Calculations on Ta2W2CN3 [Imm2] (+2.4% uniaxial strain along [100]) with SevenNet-0 (machine-learned potential) yield an elastic strain energy of 6.628 meV atom⁻¹ and an applied uniaxial stress (σ > 0 for tension) of 8.057 GPa.
Calculations on trigonal YSc2N3 [No. 164] (under uniaxial strain of +2% in the [0001] direction, other dimensions fixed) with DFT-PBE yield an elastic strain energy of 5.619 meV atom⁻¹ and an applied uniaxial stress (σ > 0 for tension) of 7.395 GPa.
With PET-OMat-S (machine-learned potential), we obtain for alpha-LiMgP (-0.5% axial strain in the [110] direction) an elastic strain energy of 0.146 meV atom⁻¹ and an applied uniaxial stress (σ > 0 for tension) of -0.519 GPa.
Calculations on monoclinic ScCu2InO4 [No. 12] ((010) biaxial strain, ε∥ = -4.5%, ε⊥ = 0) with DFT-PBEsol yield an elastic strain energy of 74.60 meV atom⁻¹ and a mean in-plane stress σ∥ (positive = tensile) of -21.50 GPa.
Calculations on tetragonal Ti4CN [No. 119] (biaxially strained by -1% in the (001) plane) with PET-MAD-S 1.6 (machine-learned potential) yield an elastic strain energy of 3.394 meV atom⁻¹ and a mean in-plane stress σ∥ (positive = tensile) of -4.283 GPa.
Calculations on orthorhombic BC2N [No. 17] (biaxially strained by -2.4% in the (010) plane) with DFT (r2SCAN) (remark: doubtful: it includes the strain energy of another functional's geometry) yield an elastic strain energy of 25.65 meV atom⁻¹.
Calculations on rhombohedral MgFeO2 [No. 166] (biaxially strained by -0.8% in the (0001) plane) with PET-OMat-S (machine-learned potential) yield an elastic strain energy of 1.156 meV atom⁻¹ and a mean in-plane stress σ∥ (positive = tensile) of -2.304 GPa.
Calculations on tetragonal CdMg2ZnTe4 [No. 111] (-1% axial strain in the [100] direction) with CHGNet 0.3.0+D3(BJ) (machine-learned potential) yield an elastic strain energy of 0.073 meV atom⁻¹ and an applied uniaxial stress (σ > 0 for tension) of -0.075 GPa.